Formula; Symmetry; System; Functional; Remark; Result; experiment
HgTe2Zn; Pmn2_1; under an applied pressure of 1 GPa; r2SCAN; without LO-TO splitting; highest phonon wavenumber at q = 0 (without LO–TO splitting) 183 cm-1; -
Ag3PdSc4; P4/mmm; -; WC; -; density of electronic states g(E) within roughly 0.2 eV on either side of the Fermi level 0.838 states/eV per atom; -
Ir3Zn; I4/mmm; -; HSE06; -; incompressibility 307 GPa; -
KNa2RbS3SeZr; Cm; -; vdW-DF3-opt1; -; ΔEf -1.4 eV per atom; -
AuSbSr; P-6m2; +1.6% uniaxial deformation along [11-20], cell otherwise fixed; BEEF-vdW; -; "density of electronic states g(E) within roughly 0.2 eV on either side of the Fermi level 0.065 states/eV per atom; strain energy 2.326 meV per atom; stress along the uniaxial loading direction (positive for tension) 1.575 GPa"; -
BaNNbO2; P4mm; -; PBEsol; -; "GH 76.15 GPa; Young's modulus E in the Hill approximation 188.9 GPa; elastic constant C11 311.4 GPa; elastic constant C12 109.5 GPa; elastic constant C13 84.22 GPa"; -
CaGeTe2; P4/mmm; -; r2SCAN; -; calculated minimum direct band gap 0.789 eV; -
tellurium dioxide; P4_2/mbc; -; r2SCAN+D3(BJ); -; ΔEf -1.0 eV per atom; TeO2 (P41212): formation enthalpy = -322.4 kJ/mol, or -1.114 eV/atom (298 K)
Br2Cl4Rb2Se; I4/mmm; -; r2SCAN+D4; -; effective mass of electrons 0.51 m₀; -
K2O6Rb2SSe; P3m1; -; r2SCAN; doubtful: the cell and its end members may not have kept one structure; alloy formation enthalpy from the P3m1 parent compounds K4SeSO6 and Rb4SeSO6 -3.664 meV per atom; -
Mo3NbTa2; Amm2; -; r2SCAN+SOC; -; volume per atom 17 Å3/atom; -
Al4AsP3; P-4m2; -; r2SCAN; -; "minimum optical phonon frequency ω_min at the Γ point (imaginary modes negative) 103.4 cm-1; isotropic average of the lattice thermal conductivity tensor at 300 K 55.53 W m⁻¹ K⁻¹; κ_lat ⊥ c at 300 K 63.14 W m⁻¹ K⁻¹; c-axis phonon thermal conductivity κph at T = 300 K 40.30 W m⁻¹ K⁻¹; κl,avg (300 K, no isotope scattering) 55.53 W m⁻¹ K⁻¹"; -